Computed values

## Y₂Fe₁₂As₇ in P6̄, no. 174
r²SCAN results
DOS(EF): 0.52 per eV per atom